Simulation summary

Q: What does RPBE give for a 4-atom Pd cluster on TiN(111) terminated by a complete F layer at the positions of the next N layer (lowest-energy geometry found, no chemical reaction with the support) (remark: the same calculation in r2SCAN+rVV10 missed its lab check; rests on an intact structure that is metastable against reacting with the surface; this method wrongly makes the bulk metal magnetic; an idealized termination)?
A: The ΔE per atom relative to bulk metal is 1.66 eV.

Q: What does rev-vdW-DF2 give for an adsorbed niobium cluster of 4 atoms on clean monoclinic HfO2(-111) (lowest-energy geometry found, no chemical reaction with the support) (remark: the same calculation in r2SCAN+rVV10 missed its lab check)?
A: The ΔE per atom relative to bulk metal is 2.08 eV and the E_frag (2 + 2 atoms, fragments adsorbed) is 3.07 eV.